Computed values

monoclinic Ag2In4La3 (C2/m), (20-1) facet, La termination above Ag by r²SCAN => work function 2.40 eV
orthorhombic La4NiSi3 (Pmm2), (011) facet, half a layer of La termination above 2 Si by r²SCAN => work function 2.77 eV
hexagonal BiSbSc2 (P63/mmc), (10-11) facet, Bi termination above Sc and Sb by r2SCAN+rVV10 => work function 4.57 eV
MnP-type molybdenum monoarsenide (Pnma), (100) facet, As termination above Mo by r²SCAN => work function 5.20 eV